Simulation summary

## Nb solute at the (11$\bar{2}$1)[1$\bar{1}$00] symmetrical tilt grain boundary in hcp Ru, substitutional at the most compressed Ru site, one solute per 0.84 nm²
r²SCAN results
remark: this method missed its lab check
segregation energy ΔE$_{seg}$ from a bulk Ru substitutional site (negative if bound): -0.10 eV